a regular O atom (as a self-trapping site) near the interface of amorphous HfO2 on amorphous InGaZn4O7, 3.7 Å into the amorphous HfO2 from interface 1, at a site bonded to 2 Hf by TASK (remark: one site in one model; a metastable level in HSE06; the glass itself may hold the carrier; the same calculation in HSE06 missed its lab check) => (+2/+1) charge transition level above the VBM of amorphous InGaZn4O7 0.03 eV, (+1/0) charge transition level above the VBM of amorphous InGaZn4O7 0.09 eV
the reaction Ru(dmpd)2* → Ru(dmpd)* + dmpd* on Ru(0001) precovered with 3.8 NH per nm², 1.59 nm² cell, dmpd: 2,4-dimethylpentadienyl by optB88-vdW//rev-vdW-DF2 (remark: the same calculation in rev-vdW-DF2 missed its lab check on clean surfaces' barriers; the path may rise further; only an estimate, as no saddle converged) => forward activation barrier from the adsorbed reactant 0.44 eV